Computed values

Sn6GeSi5 [P3m1]
functional: r2SCAN
a-axis length: 4.238 Å
cell length c: 21.13 Å
calculated density: 4.676 g/cc
mean nearest-neighbour distance: 2.542 Å
shortest Si–X distance (X in the first shell): 2.376 Å
maximum distance from Si to its first-shell neighbors: 2.616 Å

Cr-Ir-Ru compound CrIr3Ru2 [No. 38], -1.5% uniaxial strain along [010]
functional: r2SCAN
a-axis length: 4.292 Å
cell length b: 2.664 Å
cell length c: 14.11 Å
calculated density: 17.11 g/cc
mean nearest-neighbour distance: 2.633 Å
shortest Ru–X distance (X in the first shell): 2.616 Å